First-principles data

Ba$_3$Mg$_2$Cu$_2$As$_4$ (space group #164) by DFT-r2SCAN → V/N 25.9 A^3/atom